First-principles data

P42/nmc tetragonal HfO$_{2}$ containing 3.12% scandium and 3.12% vanadium on the metal sites (0 GPa, Hf$_{30}$ScVO$_{64}$ quasirandom supercell, single configuration) was studied in r²SCAN+rVV10 (remark: not checked against measurements), where its minimum pseudocubic lattice parameter equals 5.047 Å, its b$_{pc}$ (a$_{pc}$ ≤ b$_{pc}$ ≤ c$_{pc}$) equals 5.049 Å and its longest edge of the pseudocubic cell equals 5.179 Å.
polar orthorhombic (Pca21) ZrO$_{2}$ with Zn on 3.12% of the cation sites and compensating vacancies on 1.56% of the O sites (epitaxial constraint: polar phase (111), biaxial strain +2%, orientation of lowest energy for this phase, 1 SQS, Zr$_{31}$ZnO$_{63}$) was studied in r2SCAN (remark: not checked against measurements), where its minimum pseudocubic lattice parameter equals 5.111 Å, its b$_{pc}$ (a$_{pc}$ ≤ b$_{pc}$ ≤ c$_{pc}$) equals 5.135 Å and its longest edge of the pseudocubic cell equals 5.338 Å.